RPBE at r2SCAN's lattice predicts that a defect pair of a hydrogen interstitial defect and a hydrogen interstitial defect (Hᵢ–Hᵢ) in hexagonal GeO₂ (defect charge 0, C2 point symmetry) has a bond length r(H–H) in the defect center of 0.737 Å.
r2SCAN+rVV10//rev-vdW-DF2 gives Al(CH₃)₂Cl* + Ti(CH₃)Cl₃* → Al(CH₃)₂Cl₂* + Ti(CH₃)Cl₂* on Al₃Ti(110) (Al termination) (remark: this method puts whole depositions too far uphill; an adsorbate has partly split; may include the slab's own magnetism) a reaction energy relative to isolated adsorbed species, without coadsorbate interactions of 0.17 eV.
r2SCAN+rVV10 on rev-vdW-DF2 geometries predicts that an ordered monolayer of the phosphonic acid C2H7O3P (R-PO(OH)2 → RPO3H* + ½ H2, R = ethyl) on bare Ta(110) substrate (Γ = 4.35 molecules nm⁻², 1/cell) (remark: not checked against measurements) has an average reaction energy per adsorbate (uncoated surface and gas as reference, negative = favourable) of -3.38 eV and a φ (uncoated substrate) of 5.01 eV.
harmonic transition-state theory on optB88-vdW//rev-vdW-DF2 gives H₂O₂* → 2 OH* over molybdenum(110) bearing 2.3 (EtCp) per nm² (1.75 nm² of surface per periodic cell) (remark: the same calculation in rev-vdW-DF2 missed its lab check on clean surfaces' barriers; any barrier to entering the layer is left out; no saddle, as the path falls straight to the products) a decadic logarithm of the reactive sticking coefficient at 300 °C in the absence of blocking by the layer of 0.0.